Simulation summary

a WMoN2(100) slab in No. 25 (slab thickness = 10.0 Å) was studied in PBEsol, where its electronic DOS in a window of about ±0.2 eV centered on the Fermi energy equals 0.485 states/eV per atom.

L10 MnGa in No. 123 was studied in PBE, where its electronic DOS in a window of about ±0.2 eV centered on the Fermi energy equals 0.470 states/eV per atom, its average band velocity magnitude at E_F equals 5.193 10⁵ m/s, its electron spin polarization in an energy window around E_F equals -28.12 % and its highest spin magnetic moment among all atomic sites equals 2.473 Bohr magnetons.

A sheet of TaPbPCl in No. 156 (3 ML) was studied in LDA, where its electronic DOS in a window of about ±0.2 eV centered on the Fermi energy equals 0.354 states/eV per atom.

Within LDA, Pt in No. 225 is found to have an electronic DOS in a window of about ±0.2 eV centered on the Fermi energy of 1.784 states/eV per atom and an average band velocity magnitude at E_F of 4.327 10⁵ m/s.

Within PBEsol, an AlNbN2(11-20) slab in No. 166 (slab thickness = 7.2 Å) is found to have an electronic DOS in a window of about ±0.2 eV centered on the Fermi energy of 0.381 states/eV per atom.

A sheet of NbWSe4 in No. 8 (1L nanosheet) was studied in vdW-DF-cx, where its electronic DOS in a window of about ±0.2 eV centered on the Fermi energy equals 0.604 states/eV per atom.

NbW2 in No. 69 was studied in PBE+SOC, where its electronic DOS in a window of about ±0.2 eV centered on the Fermi energy equals 0.450 states/eV per atom and its average band velocity magnitude at E_F equals 7.486 10⁵ m/s.

Within PBEsol, a ScRuGe(10-10) slab in No. 189 (slab thickness = 5.9 Å) is found to have an electronic DOS in a window of about ±0.2 eV centered on the Fermi energy of 0.838 states/eV per atom.

Within PBEsol, PtNiAl2 in No. 31 is found to have an electronic DOS in a window of about ±0.2 eV centered on the Fermi energy of 0.355 states/eV per atom.

GaAlAsBi in No. 160 was studied in LDA, where its electronic DOS in a window of about ±0.2 eV centered on the Fermi energy equals 0.089 states/eV per atom.

a C40 NbSi2(0001) slab in No. 180 (slab thickness = 4.4 Å) was studied in PBEsol, where its electronic DOS in a window of about ±0.2 eV centered on the Fermi energy equals 0.552 states/eV per atom.

Within r2SCAN, a CsCl-type SiRu(110) slab in No. 221 (slab thickness = 10.3 Å) is found to have an electronic DOS in a window of about ±0.2 eV centered on the Fermi energy of 0.299 states/eV per atom.

Within PBE, a Ta2AsP(010) slab in No. 44 (slab thickness = 5.1 Å) is found to have an electronic DOS in a window of about ±0.2 eV centered on the Fermi energy of 0.930 states/eV per atom.

The (110) surface of LaB6 in Pm-3m (11.7 Å film) was studied in PBEsol, where its electronic DOS in a window of about ±0.2 eV centered on the Fermi energy equals 0.209 states/eV per atom.

Within PBE, a TaTiC2(110) slab in No. 123 (slab thickness = 8.8 Å) is found to have an electronic DOS in a window of about ±0.2 eV centered on the Fermi energy of 0.228 states/eV per atom.

Within PBEsol+SOC, NbP in No. 187 is found to have an electronic DOS in a window of about ±0.2 eV centered on the Fermi energy of 0.307 states/eV per atom and an average band velocity magnitude at E_F of 2.990 10⁵ m/s.

Within PBEsol, a PbSi2Ge3(010) slab in No. 44 (slab thickness = 18.4 Å) is found to have an electronic DOS in a window of about ±0.2 eV centered on the Fermi energy of 0.168 states/eV per atom.

Within PBEsol, a (0001) film of Pb (≈15 Å thick, Pb → Ge substitution at the outermost Pb sites) is found to have an electronic DOS in a window of about ±0.2 eV centered on the Fermi energy of 0.564 states/eV per atom.

Within WC, the (001) surface of FeS in Pnma (5.6 Å film) (remark: doubtful) is found to have an electronic DOS in a window of about ±0.2 eV centered on the Fermi energy of 0.537 states/eV per atom.

Li5In4 in No. 164 was studied in r2SCAN, where its electronic DOS in a window of about ±0.2 eV centered on the Fermi energy equals 0.156 states/eV per atom.

Within PBEsol, the (0001) surface of MnCo2 in P-3m1 (5.9 Å film) (remark: doubtful) is found to have an electronic DOS in a window of about ±0.2 eV centered on the Fermi energy of 1.609 states/eV per atom.

Within PBE, a TiAl(10-10) slab in No. 164 (slab thickness = 10.2 Å) is found to have an electronic DOS in a window of about ±0.2 eV centered on the Fermi energy of 1.007 states/eV per atom.

fcc Ir was studied in WC, where its electronic DOS in a window of about ±0.2 eV centered on the Fermi energy equals 0.885 states/eV per atom and its average band velocity magnitude at E_F equals 8.126 10⁵ m/s.

a L12 Pd3Au(111) slab (slab thickness = 9.1 Å) was studied in PBEsol (remark: doubtful), where its electronic DOS in a window of about ±0.2 eV centered on the Fermi energy equals 1.520 states/eV per atom.

The (001) surface of TaW2 in Fmmm (13.5 Å film) was studied in rev-vdW-DF2, where its electronic DOS in a window of about ±0.2 eV centered on the Fermi energy equals 0.607 states/eV per atom.

a NiCu3(110) slab in No. 47 (slab thickness = 4.1 Å) was studied in PBEsol (remark: doubtful), where its electronic DOS in a window of about ±0.2 eV centered on the Fermi energy equals 0.695 states/eV per atom.

a MgCuAl2(010) slab in No. 63 (slab thickness = 4.6 Å) was studied in PBE+D3 (remark: doubtful), where its electronic DOS in a window of about ±0.2 eV centered on the Fermi energy equals 0.449 states/eV per atom.

a CsCl-type ScAl(110) slab (slab thickness = 21.3 Å) was studied in PBEsol, where its electronic DOS in a window of about ±0.2 eV centered on the Fermi energy equals 0.514 states/eV per atom.

The (11-20) surface of SnSi4C3Ge2 in R3m (5.3 Å film) was studied in PBEsol, where its electronic DOS in a window of about ±0.2 eV centered on the Fermi energy equals 0.231 states/eV per atom.

Ti2InC MAX phase was studied in PBE, where its electronic DOS in a window of about ±0.2 eV centered on the Fermi energy equals 0.305 states/eV per atom.

Within LDA, Ti2AgZn in No. 123 is found to have an electronic DOS in a window of about ±0.2 eV centered on the Fermi energy of 1.303 states/eV per atom, an average band velocity magnitude at E_F of 3.001 10⁵ m/s and a highest spin magnetic moment among all atomic sites of 0.000 Bohr magnetons.

rock-salt YSb was studied in r2SCAN+rVV10, where its electronic DOS in a window of about ±0.2 eV centered on the Fermi energy equals 0.118 states/eV per atom.